{"formula": "Lu2CrH6", "sg": "Fm-3m", "xc": "r²SCAN", "electron DOS effective mass [m_0]": 0.98, "electron effective density of states (Nc) at 300 K [per cm³]": 2.4e+19, "energy separation between the two lowest conduction bands [eV]": 1.15, "hole mass [m_0]": 4.9, "hole DOS effective mass [m_0]": 23, "Nv at 300 K [per cm³]": 2.8e+21}
{"formula": "lithium tantalate", "sg": "P-1", "xc": "r²SCAN", "C11 [GPa]": 212, "C12 [GPa]": 5.5, "C13 [GPa]": 89.3, "C22 [GPa]": 122, "C23 [GPa]": 28.3, "C33 [GPa]": 225}
{"formula": "Rb2NaAgSe2", "sg": "Ibam", "xc": "r²SCAN+rVV10", "electric field gradient Vzz at Rb [×10²¹ V/m²]": 2.15, "EFG asymmetry parameter η at the Rb site": 0.59, "abs(CQ) for Rb [MHz]": 6.94, "maximum rubidium nuclear quadrupole resonance (NQR) frequency [MHz]": 3.66, "electric field gradient Vzz at Na [×10²¹ V/m²]": -0.36, "EFG asymmetry parameter η at the Na site": 0.94}
{"formula": "CdCo(AsO4)(OH)", "sg": "Pnma", "xc": "r²SCAN+U", "abs(CQ) for As [MHz]": 30.4, "maximum arsenic nuclear quadrupole resonance (NQR) frequency [MHz]": 15.8}
{"formula": "ScPaCl6", "sg": "C2/m", "xc": "r²SCAN+rVV10", "conduction-band effective mass [m_0]": 0.86}
{"formula": "V2Co3Pt", "sg": "Cmmm", "xc": "r²SCAN", "intraband plasma frequency [eV]": 2.81, "root-mean-square Fermi velocity [×10⁵ m/s]": 2.38, "ρλ [×10⁻¹⁶ Ω m²]": 15.8, "smallest principal plasma frequency [eV]": 2.29, "maximum plasma frequency [eV]": 3.56, "resistivity–mean free path product along the best axis [×10⁻¹⁶ Ω m²]": 10.0}
{"formula": "HfMnGe", "sg": "I4/mmm", "xc": "r²SCAN + spin-orbit coupling", "anisotropy constant K [MJ/m³]": 2.80, "magneto-crystalline anisotropy energy E_MCA [meV per magnetic atom]": 0.88}
{"formula": "LaPtCu4", "sg": "P-6m2", "xc": "r²SCAN", "average volume of lanthanum atoms by Bader partitioning [Å^3]": 20.7, "average volume of platinum atoms by Bader partitioning [Å^3]": 20.6, "average volume of copper atoms by Bader partitioning [Å^3]": 14.0}
{"formula": "BaLa3Ru", "sg": "Pmmm", "xc": "r²SCAN", "number of 4d electrons per ruthenium atom in filled states": 7.4, "occupied Ru 4d band centre relative to EF [eV]": -2.35}
{"formula": "Rh4Pt2In2B", "sg": "I4/mmm", "xc": "r²SCAN", "Bader partial charge averaged over Rh sites [e]": -0.24, "Bader partial charge averaged over Pt sites [e]": -0.63, "Bader partial charge averaged over In sites [e]": 0.95, "Bader partial charge averaged over B sites [e]": 0.31}
{"formula": "Cu3RhF8", "sg": "P1", "xc": "r²SCAN+U", "mean atomic volume [Å3/atom]": 13.3}
{"formula": "Co2AlSi", "sg": "P4/mmm", "xc": "r²SCAN", "Co–Si nearest-neighbor distance [Å]": 2.36, "Co–Al nearest-neighbor distance [Å]": 2.48}
{"formula": "lutetium pyrogermanate", "sg": "P-1", "xc": "r²SCAN shifted to the HSE06 gap", "photon energy at which the direct absorption coefficient reaches 1 μm⁻¹ [eV]": 5.51, "calculated optical absorption onset relative to Eg [eV]": 0.20, "photon energy at which the direct absorption coefficient reaches 10 μm⁻¹ [eV]": 6.69, "absorption coefficient at 589 nm from direct transitions [per μm]": 0.00, "ideal solar conversion efficiency of a 0.5 micron thick PV cell without phonon-assisted absorption [%]": 0.0}
{"formula": "CeNiSn2", "sg": "Cmcm", "xc": "r²SCAN", "number of 5s electrons per tin atom in filled states": 1.4, "occupied Sn 5s band centre relative to EF [eV]": -7.83, "number of 5p electrons per tin atom in filled states": 2.8, "occupied Sn 5p band centre relative to EF [eV]": -2.97}
{"formula": "RbNa2HgF8", "sg": "P-1", "xc": "HSE", "calculated direct gap Eg^dir [eV]": 2.69, "calculated band gap with SOC [eV]": 2.63}
{"formula": "Ta3Si", "sg": "P42/n", "xc": "r²SCAN", "electric field gradient Vzz at Si [×10²¹ V/m²]": 1.85, "EFG asymmetry parameter η at the Si site": 0.36}
{"formula": "BaBi2B4O10", "sg": "P21/c", "xc": "HSE", "calculated band gap Eg [eV]": 4.70}
{"formula": "MnPd2Pt8", "sg": "C2/m", "xc": "r²SCAN", "Mn 3d partial density of states at the Fermi level per eV per Mn atom": 0.24, "Pd 4d partial density of states at the Fermi level per eV per Pd atom": 1.20, "Pt 5d partial density of states at the Fermi level per eV per Pt atom": 1.20}
{"formula": "C8H16BrCoN4O5", "sg": "P21/m", "xc": "HSE", "calculated direct gap Eg^dir [eV]": 3.17, "calculated band gap with SOC [eV]": 3.12}
{"formula": "BaSn2As2", "sg": "R-3m", "xc": "r²SCAN+rVV10", "C11 [GPa]": 96.8, "C12 [GPa]": 24.2, "C13 [GPa]": 28.0, "C33 [GPa]": 62.2, "C44 [GPa]": 44.2, "C14 [GPa]": -19.8}
{"formula": "Hf3NbRh2", "sg": "P4/mmm", "xc": "r²SCAN", "abs. cross section per particle volume (small sphere in water, 400–700 nm) [μm²/μm³]": 18, "abs. cross section per particle volume (small sphere in water, 700–1350 nm) [μm²/μm³]": 3.8}
{"formula": "Sr2PbO4-type manganese orthogermanate", "xc": "r²SCAN+U shifted to the HSE06 gap", "index of refraction along a at a wavelength of 589 nm": 2.05, "n (E ∥ b, λ = 589 nm)": 2.02, "refractive index at 589 nm for light polarized along c": 2.04, "experimental value": "refractive index 2.04 (high-pressure form, orthorhombic, mean index)"}
{"formula": "LaCo2Si", "sg": "P63/mmc", "xc": "r²SCAN", "Bader partial charge averaged over La sites [e]": 1.34, "Bader partial charge averaged over Co sites [e]": -0.43, "Bader partial charge averaged over Si sites [e]": -0.47}
{"formula": "BaOsO4Br", "sg": "C2/m", "xc": "r²SCAN+rVV10", "number of 5p electrons per barium atom in filled states": 5.9, "occupied Ba 5p band center relative to the valence band maximum [eV]": -12.16, "number of 5d electrons per osmium atom in filled states": 4.8, "occupied Os 5d band center relative to the valence band maximum [eV]": -7.13, "number of 2p electrons per oxygen atom in filled states": 4.7, "occupied O 2p band center relative to the valence band maximum [eV]": -4.70}
{"formula": "SrNi2Si2", "sg": "Cmcm", "xc": "r²SCAN", "reflectivity (450 nm) [%]": 39, "reflectivity (550 nm) [%]": 48, "reflectivity (633 nm) [%]": 51, "reflectivity (650 nm) [%]": 50}
{"formula": "Cs4CdCl6", "sg": "R-3c", "xc": "r²SCAN+rVV10", "Cd–Cl nearest-neighbor distance [Å]": 2.67, "Cs–Cl nearest-neighbor distance [Å]": 3.36}
{"formula": "K5AgO2Se", "sg": "P4/mmm", "xc": "r²SCAN+rVV10", "in-plane (ab) electron effective mass [m_0]": 1.0, "effective mass of electrons along the crystallographic c axis [m_0]": 2.1}
{"formula": "CrCo5", "sg": "Cm", "xc": "r²SCAN", "magnetic moment on the chromium atom [μB]": -2.27}
{"formula": "ErCo(CN)6·4H2O", "sg": "Cmcm", "xc": "r²SCAN+rVV10", "remark": "4f levels left out", "calculated direct gap Eg^dir [eV]": 4.84}
{"formula": "Cs3K2CeF9", "sg": "P-3m1", "xc": "HSE", "calculated direct gap Eg^dir [eV]": 3.60, "calculated band gap with SOC [eV]": 3.52}
{"formula": "La2CoGa2", "sg": "C2/m", "xc": "r²SCAN", "magnetic moment [μB/atom]": 0.00}
{"formula": "C13H18ClNO2S", "sg": "P-1", "xc": "r²SCAN+rVV10", "abs(CQ) for S [MHz]": 5.62, "maximum sulfur nuclear quadrupole resonance (NQR) frequency [MHz]": 2.82, "electric field gradient Vzz at Cl [×10²¹ V/m²]": 33.0, "EFG asymmetry parameter η at the Cl site": 0.01, "abs(CQ) for Cl [MHz]": 65.1, "maximum chlorine nuclear quadrupole resonance (NQR) frequency [MHz]": 32.6}